DFT results

Ru6Al5Si [Cmmm] was studied in r²SCAN (remark: metallic, and in good metals electrons carry most of the heat), where its bulk-to-shear modulus ratio equals 1.87, its longitudinal acoustic velocity equals 6.98 km s⁻¹, its shear-wave speed c_s equals 3.90 km s⁻¹, its average speed of sound equals 4.34 km s⁻¹, its θ_Debye equals 549 K and its glass limit of κ_lat equals 1.5 W/m-K.